First-principles data

Calculations on monoclinic bismuth chromite (T/K = 300) with r²SCAN+U yield a lattice thermal conductivity (a) of 3.7 W/(m K), a lattice thermal conductivity (b) of 3.8 W/(m K) and a lattice thermal conductivity (c) of 3.1 W/(m K).
Calculations on BiCaO3 (space group R3) (T/K = 600) with r2SCAN yield a lattice thermal conductivity (a) of 2.0 W/(m K), a lattice thermal conductivity (b) of 2.0 W/(m K) and a lattice thermal conductivity (c) of 1.9 W/(m K).